{"compound": "orthorhombic Hf0.5Zr0.5O2(100) on amorphous SiO2", "system": "Si atom (bonded to 4 O at 1.59 to 1.82 Å; 2.9 Å from the defect's centre; 6.1 Å into the amorphous SiO2 from the interface) at an O vacancy (charge +2; 4.6 Å into the amorphous SiO2 from the interface) in a stack", "method": "HSE06 ΔSCF", "remark": "atoms' shifts narrowly missed their lab check; one small model of the interface; the alloy is an ordered stand-in; atoms move off their sites; the frozen core made Si's shifts 12% too large in test molecules; not converged with the cell's size", "ΔEB(Si 2p) referenced to the average line position inside the a-SiO2 layer without the defect [eV]": 1.54}
{"compound": "Si", "system": "Al_Si–As_Si center, charge 0, atom: Si with 3 Si at 2.34 to 2.35 Å and 1 Al at 2.41 Å, 2.4 Å from the defect", "method": "HSE06 ΔSCF on r2SCAN geometries", "remark": "such values missed their lab check; one k-point can split like atoms by about 0.3 eV; the frozen core may make Si's shifts 10 to 20% too large", "Si 2p core-level shift relative to the perfect crystal [eV]": -0.54}
{"compound": "HfO2 on SiO2/Si(001)", "system": "Si atom (bonded to 2 O at 1.64 to 1.66 Å and 2 Si at 2.30 to 2.33 Å; bonded to the added O; 0.7 Å into the Si from the Si/SiO2 interface at the channel's upper face) at a Si dangling bond (backed by two Si and one O) with added OH (charge 0; 0.2 Å into the amorphous SiO2 from the Si/SiO2 interface at the channel's upper face) in a stack", "method": "PBEsol ΔSCF on HSE06 geometries", "remark": "atoms' shifts narrowly missed their lab check; one small model of the interface; the frozen core made Si's shifts 12% too large in test molecules", "Si 2p CLS vs. the average BE inside defect-free Si [eV]": 1.32, "Si 2p core-level shift in the initial-state approximation, relative to the average for atoms inside the silicon in the absence of the defect [eV]": 0.61, "final-state contribution to the Si 2p core-level shift relative to the mean line inside defect-free Si [eV]": 0.71}
{"compound": "SiO2-on-Si3N4 structure", "system": "Si atom (bonded to 4 N at 1.66 to 1.76 Å; 6.0 Å into the amorphous Si3N4 from the interface) in a stack", "method": "HSE06 ΔSCF", "remark": "atoms' shifts narrowly missed their lab check; one small model of the interface; the frozen core made Si's shifts 12% too large in test molecules", "core-level shift (CLS) of Si 2p from its mean binding energy at interior sites of the amorphous Si3N4 [eV]": 0.01}